Computed values

[r2SCAN+rVV10] monoclinic (P21/c) HfO2 with Ba on 3.12% of the cation sites and compensating vacancies on 1.56% of the O sites, clamped to the polar phase's (001) plane at +1% biaxial strain, in its own lowest orientation, one quasi-random Hf31BaO63 cell: mean Bader charge on Ba atoms = 1.53 e, mean Bader charge on Hf atoms = 2.72 e, mean Bader charge on O atoms = -1.36 e